DFT results

* trigonal Ti₂HfSr₃O₉ [P3̄m1, trigonal], under biaxial strain of +3% in the (0001) plane: HSE computed direct gap Eg,dir 3.742 eV
* trigonal Cd₂SSe [P3m1, trigonal], +0.75% strain applied along the [0001] axis: GGA-PBE minimum optical phonon frequency ω_min at the Γ point (imaginary modes negative) 36.87 cm-1
* tetragonal GaAl₂As₃ [I4̄m2, tetragonal], under biaxial strain of +3% in the (110) plane: HSE06@PBE computed direct gap Eg,dir 1.835 eV
* tetragonal TaAlCa₂O₆ [I4/m, tetragonal], at 8 GPa: r²SCAN computed direct gap Eg,dir 4.773 eV
* trigonal ZrSSe [P3m1, trigonal]: PBE+D3(BJ) B0 39 GPa
* TiNbAl2 [Fm-3m]: r2SCAN+rVV10 formation energy from the elements -0.19 eV atom⁻¹
* Mg2Zn3S3Se2 [R3m]: DFT-LDA computed band gap Eg 1.47 eV
* monoclinic V₃Ba₂O₉ [P2₁, monoclinic]: r²SCAN largest local spin magnetic moment μ_spin 0.990 μ_B
* Li16TaNbP8O [R3], +0.5% biaxial strain in the (0001) plane: GGA-PBEsol effective mass of electrons 0.62 m_e
* monoclinic Ni₂GeSi [P2₁/m, monoclinic]: GGA-PBE N(E) within ~0.2 eV of EF 0.314 states/eV per atom
* monoclinic VGaS₂Se₂ [Pm, monoclinic], +3.6% shear, axes [001] and [010]: DFT-LDA magnetic moment per atom 0.00 μB/atom
* trigonal Al₃NP₂ [P3m1, trigonal]: GGA-PBEsol formation energy from the elements -0.59 eV atom⁻¹
* tetragonal Mn₄CsO₈ [I4/m, tetragonal]: PBE+U atomic volume 12.0 Å3/atom
* Fe4PbSi3 [R3], on the lattice of Fe4GeSi3: revPBE N(E) within ~0.2 eV of EF 0.879 states/eV per atom
* HgZnTe2 [R3m], +1% biaxial strain in the (0001) plane: Stillinger-Weber (force field) strain energy 1.660 meV atom⁻¹, average in-plane stress (tensile positive) 0.852 GPa
* monoclinic NiCoGeSi [Pm, monoclinic], under biaxial strain of +1% in the (001) plane: LAK computed band gap Eg 0.00 eV
* S [P3121]: PET-OMAD-S+D3(BJ) (machine-learned potential) (remark: doubtful: it relaxed to a cell whose proportions differ from the given one's by over 8%) Hill shear modulus 12.42 GPa, polycrystalline Young's modulus (Hill) 32.45 GPa, elastic stiffness coefficient c11 30.75 GPa, elastic stiffness coefficient c12 15.69 GPa, elastic stiffness coefficient c13 21.26 GPa, elastic stiffness coefficient c33 117.4 GPa [measured: S (Fddd): Young's modulus 19.5 GPa; S (orthorhombic, Fddd): shear modulus 5.3 GPa (single crystal, 298 K, isotropic aggregate value)]
* monoclinic B₆P₅N [Cm, monoclinic], +3% shear, axes [100] and [010]: GFN1-xTB (tight binding) direction-averaged hole mass mh (harmonic mean) 0.310 m_e, strain energy 4.851 meV atom⁻¹, τ 4.802 GPa
* tetragonal Hf₃PbCa₂O₉ [P4/mmm, tetragonal]: r²SCAN (remark: doubtful: it includes the strain energy of another functional's geometry) formation energy from the elements -3.34 eV atom⁻¹
* orthorhombic WZrSi₂ [Pmmm, orthorhombic]: DFT-LDA N(E) within ~0.2 eV of EF 0.548 states/eV per atom, Fermi-surface average of vF 5.490 10⁵ m/s
* cubic AlSb [F4̄3m, cubic]: SevenNet-0 (machine-learned potential) formation energy from the elements -0.19 eV atom⁻¹ [measured: formation enthalpy -50.2 kJ/mol]
* rhombohedral HfSrO₂ [R3m, rhombohedral]: r²SCAN (remark: doubtful: it includes the strain energy of another functional's geometry) formation energy from the elements -2.67 eV atom⁻¹
* CoFe3B4 [Pm], -3.6% biaxial strain in the (010) plane: revTPSS computed band gap Eg 0.00 eV
* cubic Fe₄LaSb₁₂ [Im3̄, cubic], under biaxial strain of +0.75% in the (111) plane: MACE-MPA-0 (machine-learned potential) atomic volume 22.6 Å3/atom
* cubic TaAlBa₂O₆ [Fm3̄m, cubic]: GGA-PBEsol minimum optical phonon frequency ω_min at the Γ point (imaginary modes negative) 136.4 cm-1
* triclinic PdCuNa₄F₈ [P1̄, triclinic], under biaxial strain of +1.2% in the (001) plane: HSE largest local spin magnetic moment μ_spin 0.812 μ_B
* α-cristobalite SiO₂, +1% strain applied along the [001] axis: DFT-LDA computed band gap Eg 5.40 eV [measured: unstrained SiO2 (phase not stated): band gap 9.0 eV (300 K)]
* rhombohedral Zn₄MgO₅ [R3m, rhombohedral]: GGA-PBEsol formation energy from the elements -1.85 eV atom⁻¹
* Ga3AlAs4 [Amm2], at 1.5 GPa: GGA-PBEsol a-axis length 3.983 Å, cell length b 7.965 Å, c lattice constant 11.25 Å, calculated density 4.986 g/cm³, mean nearest-neighbor separation 2.437 Å, average As-site bond length (4 nearest neighbors) 2.438 Å
* CuAl2-type Ta2Ni [I4/mcm]: SevenNet-0 (machine-learned potential) formation energy from the elements -0.26 eV atom⁻¹
* cubic Al₄As₃P [P4̄3m, cubic]: MACE-MPA-0 (machine-learned potential) (remark: without LO-TO splitting) highest optical phonon frequency at Γ 369 cm-1
* trigonal NbSi₂C₂Sn [P3m1, trigonal]: PET-OMAD-S (machine-learned potential) (remark: without LO-TO splitting) highest optical phonon frequency at Γ 875 cm-1